crystal	space group	system	functional	remark	result
InPd14CoTh4	C2/m, #12	-	r²SCAN	-	ρ 12.06 g/cm³; energy relative to the most stable decomposition products 62 meV/atom; cohesive energy 5.20 eV atom⁻¹; DOS at the Fermi level 0.24 per eV per atom
copper antimony ditelluride (CuSbTe2)	R-3m, #166	-	r2SCAN+rVV10	-	ρ 7.27 g/cm³; energy relative to the most stable decomposition products 92 meV/atom; cohesive energy 3.00 eV atom⁻¹; DOS at the Fermi level 0.33 per eV per atom
SbAsS3	P21/c, #14	-	r2SCAN+rVV10	-	shear modulus G 14 GPa; Young's modulus (Y) 33 GPa
NaSr2Mn2As3	Cmcm	-	r²SCAN	-	E_form -0.9 eV atom⁻¹
Ag2CdGeO4	C2/c	-	r²SCAN	-	total magnetic moment per atom 0.0 μB per atom
dimolybdenum trioxide (Mo2O3)	P4/mbm, #127	(100) face	r²SCAN	-	E_vac − E_F 5.7 eV
RuBiSiO5	C2/c, #15	-	r²SCAN	not an altermagnet, but too close in energy to one to be ranked	current spin polarization along the optimal direction 0.00 %; maximum altermagnetic spin splitting 0.00 eV; average AM spin splitting 0.000 eV
Hg7MgTe8	R3m, #160	-	r2SCAN+rVV10	-	ρ 7.35 g/cm³; energy relative to the most stable decomposition products 3 meV/atom; cohesive energy 1.96 eV atom⁻¹; DOS at the Fermi level 0.00 per eV per atom
Ta2Mg2O5	P-1, #2	-	r²SCAN	-	ρ 8.02 g/cm³; energy relative to the most stable decomposition products 62 meV/atom; cohesive energy 6.49 eV atom⁻¹; DOS at the Fermi level 0.02 per eV per atom
Pt4CuSb3	P1	-	r2SCAN+rVV10	-	E_form -0.2 eV atom⁻¹
Fe3MoO6	R-3	-	HSE06	-	calculated direct band gap 0.80 eV; ρ 5.47 g/cm³
MnAlZrO5	P21/c	-	r2SCAN+U	-	max. atomic moment 3.23 Bohr magnetons; magnetization 0.00 T; energy gain of the FM state over the most stable alternative spin configuration -23 meV per magnetic atom
Zn2N	P-6m2, #187	-	r²SCAN	-	mean atomic volume 13 Å³/atom
Ga3Se4	P-1	-	r2SCAN+rVV10	-	E_form -0.7 eV atom⁻¹
RuBi2O5	P1, #1	-	r2SCAN+rVV10	the magnetic order is undecided	total magnetic moment per atom 0.1 μB per atom
Pd2Ca2O5	P21/c, #14	-	r²SCAN	-	E_form -1.7 eV atom⁻¹
MoNa4O4	Cmcm, #63	-	r²SCAN	-	total magnetic moment per atom 0.0 μB per atom
Be3Ru	Pm-3m, #221	-	r²SCAN	-	mean atomic volume 9 Å³/atom
W2Ge	P21/m	-	r²SCAN	-	E_form 0.1 eV atom⁻¹
CaSrNaF5	P212121, #19	-	r²SCAN	-	calculated E_gap 7.6 eV
CrAuCuO5	C2/m, #12	-	r2SCAN+U	-	ρ 5.74 g/cm³; energy relative to the most stable decomposition products 65 meV/atom
InNb3(111) surface	Pm-3n, #223	-	r²SCAN	-	E_vac − E_F 3.9 eV
Co3Mg3Sc2	P21/m, #11	-	r²SCAN	the magnetic order is undecided	total magnetic moment per atom 0.4 μB per atom
GaMn	I41/amd, #141	-	r²SCAN	-	bulk modulus 110 GPa